{"formula": "PbSi4CGe4", "sg": "R3m, No. 160", "xc": "PET-MAD-S 1.6 (machine-learned potential)", "lowest optical-branch frequency at the BZ center (negative for an imaginary mode) [cm-1]": 24.76}